First-principles data

orthorhombic LuNiGe2Si in Cmmm by r2SCAN => net magnetic moment 0.00 μB/atom
orthorhombic LiGaBr4 (lithium tetrabromogallate) in Cmcm by rev-vdW-DF2 => formation energy -1.07 eV/atom
La4AuO4I3 in Amm2 by rev-vdW-DF2 => density 6.86 g/cm³, energy above competing phases 34 meV/atom
orthorhombic ZrCl4 (zirconium tetrachloride) in Cmmm by r2SCAN+D4 => net magnetic moment 0.00 μB/atom
tetragonal PrPd5Zn2 in I4/mmm by PBEsol (remark: 4f levels left out) => calculated band gap 0.00 eV
monoclinic TlBaScBr6 in Pc by r2SCAN+rVV10 => formation energy -1.95 eV/atom
SrCaN in R3m by optB86b-vdW => net magnetic moment 0.00 μB/atom
rhombohedral ScMo2B6 in R-3m by PBEsol => volume 8.8 Å³/atom